| formula | symmetry | case | functional | ionization energy [eV] |
|---|---|---|---|---|
| Cu1 In1 Si1 Te4(110) surface | #82 | outermost layer CuInTe₂, subsurface Te, from the bulk band edges | HSE06 hybrid DFT | 5.88 |
| Zn5Te4Se | P3m1 | (11-20) surface, ending in Zn5Te4Se over Zn5Te4Se, from the bulk band edges | HSE06 hybrid DFT | 5.47 |